HSE06-D3(BJ)//r2SCAN+rVV10 with a ωB97M-V cluster correction gives the etch step (*Si)2(*SiH)CF + HF(g) → (*Si)2CHF + *SiHF (HF breaking the C-Si dimer bond; C in place of the reacting Si atom) on Si(100)-(2×1):H with one H per dimer atom (simulation box with 1.18 nm² in-plane area) (remark: not checked against measurements) a reactant adsorption energy (negative if bound) of -0.35 eV.

ωB97M-V//r2SCAN+rVV10 gives the reaction O-Sb(OEt)2* + H → O-Sb(OEt)* + EtOH (ligand's removal by a hydrogen atom; following O-H* + Sb(OEt)3 → O-Sb(OEt)2* + EtOH; the grafted Sb is bonded to one O of the surface) on OH-terminated α-cristobalite SiO2(101), 4.9 single SiOH/nm² (slab model with a 1.63 nm² lateral cell) (remark: not checked against measurements) an adsorption energy before reaction (negative if bound) of 0.04 eV, a net reaction energy including product desorption, from separated reactants to separated products of -0.80 eV, a reaction energy for the lowest-energy site found, between separated reactants and separated products of -0.88 eV, a ΔE_rxn from the separated reactants to the adsorbed products, prior to desorption of -1.61 eV and a desorption energy E_des (gaseous product) of 0.81 eV.

rev-vdW-DF2//r2SCAN+rVV10 predicts that the reaction SiH3(NiPr2) → SiH3* + NiPr2* (dissociative adsorption) on W(110) surface, no adsorbates or surface termination groups (slab model with a 1.13 nm² lateral cell) (remark: not checked against measurements) has an adsorption energy before reaction (negative if bound) of -3.13 eV, an energy of the product relative to the separated reactants of -2.84 eV and an E(product, best site found) − E(separated reactants) of -3.56 eV.

ωB97M-V//r2SCAN+rVV10 gives the ligand transfer F* + Al(NMe2)3 → NMe2* + AlF(NMe2)2, which hands NMe2 to the added Al atom (originally bonded to 5 F) on α-AlF3(01-12) carrying one AlF3 adspecies (periodic surface cell, 1.92 nm² in area) (remark: not checked against measurements) an adsorption energy before reaction (negative if bound) of -2.94 eV and an energy of the separated products relative to the separated reactants, in the most stable surface configuration found of -0.85 eV.

ωB97M-V//r2SCAN+rVV10 predicts that the reaction O-SnMe3* + H2O → O-SnMe2(OH)* + CH4 (co-reactant's ligand exchange; following O-H* + SnMe4 → O-SnMe3* + CH4; the grafted Sn is bonded to one O of the surface) on hydroxylated rutile-SnO2(110) carrying 4.7 terminal OH nm⁻² and 4.7 bridging OH nm⁻² (slab model with a 1.29 nm² lateral cell) (remark: not checked against measurements; sensitive to the slab's thickness) has an adsorption energy before reaction (negative if bound) of -0.67 eV.

RPBE//r2SCAN+rVV10 gives the etch step (*Ge)2(*GeH)GeBr + HBr(g) → (*Ge)2GeBr2 + *GeH2 (HBr breaking the Ge-Ge dimer bond) on Ge(100)-(2×1):H with one H per dimer atom (simulation box with 1.28 nm² in-plane area) (remark: not checked against measurements) a reactant adsorption energy (negative if bound) of 0.05 eV, an E(product) − E(separated reactants) of 0.67 eV and an E(product) − E(separated reactants) at the best site found of 0.34 eV.

r2SCAN+rVV10 gives the reaction O-H* + SnBr4 → O-SnBr3* + HBr (first ligand exchange) on a-InGaZnO4 slab with a surface OH concentration of 6.9 per nm² (simulation box cross-sectional area: 1.16 nm2) (remark: not checked against measurements; one patch of a glass that a learned potential made) a reactant adsorption energy (negative if bound) of -1.84 eV and a net energy change from isolated reactants to isolated products at the most favorable site examined of -0.67 eV.

rev-vdW-DF2//r2SCAN+rVV10 predicts that the reaction N2H4 → NHNH2* + H* (dissociative adsorption) on m-ZrO2(-111) surface, adsorbate-free (simulation box cross-sectional area: 1.33 nm2) (remark: not checked against measurements) has a reactant adsorption energy (negative if bound) of -1.81 eV, an energy of reaction from isolated reactants to product of -0.98 eV and a ΔEr (separated reactants → product) at the best site found of -1.58 eV.